With rev-vdW-DF2, we obtain for the reaction NCCN* → 2 CN* on Mo(321) (remark: not checked against measurements) a reaction energy (each species adsorbed separately) of -1.31 eV. With rev-vdW-DF2, we obtain for the elementary step CH$_{3}$NC(CH$_{3}$)NCH$_{2}$* + O* → CH$_{3}$NC(CH$_{3}$)NCH* + OH* on Ru(10$\bar{1}$1) (remark: not checked against measurements) a reaction energy (each species adsorbed separately) of 0.03 eV.